Crystal, Space group, System, Method, Remark, "Formation energy relative to that of S's most stable site (extreme Ti-rich limit, where a native defect costs no energy) [eV]", "Formation energy relative to that of S's most stable site (extreme Si-rich limit, where a native defect costs no energy) [eV]", Formation energy relative to that of S's most stable site (chemical potentials midway between their two extremes) [eV]
TiSi2, "Fddd, No. 70", "off-center S on the Ti site, a < b < c", r²SCAN, "not checked against measurements; a lower pair with a displaced host atom isn't counted; only metastable, as the same atoms are lower as a pair", 5.32, 0.00, 2.57